First-principles data

According to DFT-r2SCAN, Hf3WN6 (space group Cmc21) has a heat of formation of -1.4 eV/atom.